Simulation summary

CaHg2Se2S (Cmc21) by r2SCAN+rVV10 -> formation energy per atom -0.82 eV per atom